Simulation summary

Calculations on orthorhombic RuAl2 (space group #70) with LDA yield an E − E(I4/mmm) of -32.17 meV/atom.
Calculations on hcp indium metal (input structure: Cmcm, No. 63) with PBEsol (remark: doubtful) yield an E − E(I4/mmm) of 1.36 meV/atom.
Calculations on orthorhombic BaMg2As2 (space group #70) with HSE06 (remark: doubtful: it includes the strain energy of another functional's geometry) yield an E − E(I4/mmm) of 28.76 meV/atom.
Calculations on orthorhombic Ni2CuIn (space group #47) with PBEsol yield an E − E(I4/mmm) of 48.86 meV/atom, a Poisson's ratio ν_H in the Hill approximation of 0.353, a polycrystalline P-wave velocity of 4.950 km s⁻¹, a S-wave velocity of the polycrystalline material of 2.362 km s⁻¹ and a Θ_D (elastic) of 338.0 K.
Calculations on hexagonal titanium trialuminide (space group #194) with vdW-DF (remark: doubtful: it includes the strain energy of another functional's geometry) yield an E − E(I4/mmm) of 77.20 meV/atom.
With HSE06, we obtain for orthorhombic RuIr3 (space group #65) (remark: doubtful: it includes the strain energy of another functional's geometry) an E − E(I4/mmm) of 6.71 meV/atom.